{"formula": "Ni3GeSe2", "sg": "P6_3/mmc, hexagonal", "xc": "r²SCAN", "B0 [GPa]": 48}